Calculated properties

one magnesium atom on an unsupported, defect-free monolayer of 1H-WSe2; rev-vdW-DF2 on r2SCAN+rVV10 geometries (remark: the same calculation in r2SCAN+rVV10 missed its lab check); depth of the deepest binding site below the free-atom energy (positive if bound) 0.25 eV; energy at the top of the pass-through barrier, relative to the atom far from the sheet 4.01 eV
a-Al2O3 with OH coverage of 7.2 nm⁻², intact adsorbed CH2, surface coverage 0.90 nm⁻²; r2SCAN on r2SCAN+rVV10 geometries (remark: one small patch, and a learned potential made the glass; the surface is metastable, as it has a lower form; at best metastable, as a reacted form is lower; a bond of the surface opens); change in vacuum level on adsorption (after minus before) -0.62 eV
La/Sc co-doped CaTiO3 perovskite (2 La replacing Ca and 2 Sc replacing Ti per 8 f.u.), one special quasirandom structure, stress-free, space group P1, pseudo-cubic axes ordered a ≤ b ≤ c; LDA (remark: not checked against measurements; the perovskite cell's tilts and polarity may come from its cation order; functionals disagree on how polar it is; includes local shifts around the defects); average polar displacement of Ti along a 0.004 Å; site-averaged Ti polar displacement δ_b 0.007 Å; site-averaged Ti polar displacement δ_c 0.017 Å
cubic In2O3 (Ia-3) doped with 1.9×10²¹ cm⁻³ Hf (6.25% of the In sites), ordered array of neutral impurities, 6 nearest-neighbor O, pure host's r2SCAN lattice, local symmetry 2, spin-orbit coupling neglected; r²SCAN (remark: the same calculation in HSE06 missed its lab check; another form is close in energy, and other methods may prefer it); computed Δ(E_C − E_V) of the pristine host with the same density n of jellium-compensated electrons -0.041 eV; optical gap widening in a charged cell of the undoped host with as many extra electrons and a uniform positive background 1.685 eV; optical mass of the pristine host at the same free-electron density with compensating jellium 0.462 mₑ; bare free-carrier plasmon energy of the impurity-free host with the same number of added electrons in jellium 2.39 eV
gaseous TeMe(NCO)⁻, doublet, anion of: (isocyanato)(methyl)tellurium; ωB97X-D3(BJ); zero-point energy 1.316 eV; lowest harmonic vibrational frequency 31 cm-1; largest harmonic wavenumber 3192 cm-1
the reaction star-C4* → CCC* + C* on Al-terminated γ-TiAl(110), star-C4: three bare carbon atoms around a fourth; harmonic transition-state theory on rev-vdW-DF2 (remark: this method missed its lab check on barriers); 200 °C forward rate constant, log10(k/s⁻¹) 1.9; 300 °C forward rate constant, log10(k/s⁻¹) 3.9; 400 °C forward rate constant, log10(k/s⁻¹) 5.3; log₁₀(k_−1/s⁻¹), reverse step, per site with θ = 1 for each reacting adsorbate, T = 300 °C -0.4
Pca2_1 HfO2 (001) slab in vacuum (6 cation layers), polar direction [001], NH3 taken up on top and bottom (1 each per 26 Å² cell), faces identified by the polarization of the freshly cut slab; r2SCAN+rVV10 (remark: not checked against measurements; the film left that phase as it relaxed, and what it became depends on the search; sensitive to the arrangement of H; the k-mesh can miss a band edge); ionisation potential at the positive polar surface 5.38 eV; ionization potential of the negatively polarized surface 5.38 eV; EA of the positively polarized surface 1.35 eV; electron affinity of the negative polar surface 1.36 eV; computed band gap (counting any surface states) 4.02 eV
non-crystalline In-Ga oxide of metal composition In:Ga = 2:1, In atom (neighbours O at 2.09, 2.13, 2.14, 2.18, 2.25 and 2.50 Å; nearest metal Ga at 3.04 Å; 3.87 Å from the defect) at an O vacancy (charge +1; the missing O was bonded to 1 In and 2 Ga; nearest metals Ga at 1.8 Å, Ga at 2.1 Å, In at 2.3 Å, In at 3.1 Å and In at 3.5 Å); LAK on r2SCAN geometries (remark: a learned potential made the glass; it may ionize in a larger cell; this form is never the stable one in HSE06); s-orbital spin population in the atom's PAW sphere 0.001 electrons; p contribution to the atom's net spin in its projector augmented-wave (PAW) sphere -0.001 electrons; n_d↑ − n_d↓ in the atom's PAW sphere 0.000 electrons
O in-diffusion saddle point at the (100)-oriented Pd surface, 1.6 oxygen atoms nm⁻², on the path linking the energetically preferred surface and subsurface (to 2.15 Å depth) positions; rev-vdW-DF2; Δr_max (host atoms) 0.84 Å; host strain energy E_strain 1.15 eV
bare RuAl(110) surface, surface Ru atom (bonded to 6 Al and 4 Ru, and to Ti and I of the adsorbate; 0.2 Å above the adsorbate-free surface's top heavy atom) beside intact adsorbed TiI4, surface coverage 1.00 nm⁻²; r2SCAN+rVV10 (remark: partly dissociated, with a bond stretched by over 18%; at best metastable, as a reacted form is lower); distance from Ru to its nearest bonded Al neighbour 2.50 Å; Ru-Al bond length (max) 2.73 Å; shortest Ru–Ru bond length 2.87 Å; upper end of the Ru–Ru bond-length range 3.18 Å; distance from surface Ru to the bonded Ti atom of the adsorbate 2.38 Å; distance from surface Ru to the bonded I atom of the adsorbate 2.88 Å
ZnO, substitutional P impurity at the O site, charge-neutral paramagnetic centers with 1 unpaired electron, N_def = 1×10^20 cm^-3; HSE06 (partly with r2SCAN force constants) + T-matrix and Boltzmann transport (remark: the same calculation in r2SCAN missed its lab check; leaves out scattering by the defect's spin or reorientation; the change in the bonds probably reaches beyond the atoms calculated; the longest shear waves are probably too slow); average defect scattering rate of 0.5 THz phonons from the force-constant difference alone 0.23 ns⁻¹; average defect scattering rate of 1 THz phonons from the force-constant difference alone 3.4 ns⁻¹
cubic Mo (space group #229), silicon replacing molybdenum at the 71-degree mixed (1/2)⟨111⟩ dislocation, Burgers vector b = 1/2⟨111⟩, ξ = ⟨111⟩, glide on (110), linear defect density of 1 per 8.1 Å; GGA-PBEsol; shortest interatomic distance to Si at the core 2.43 Å; Löwdin charge on Si at the dislocation core -0.31 e; core-centre distance of the minimum-energy site 1.3 Å; excess Voronoi cell volume at its preferred segregation site in the solute-free core -3.4 %